crystal, space group, method, result
Mg₆HfS₈, Fm-3m, r²SCAN, mean atomic volume 19 Å^3/atom
Mg₅NiPd₄, P4/mmm, r²SCAN, saturation magnetization 0.013 T; spin polarization at the Fermi level 8 %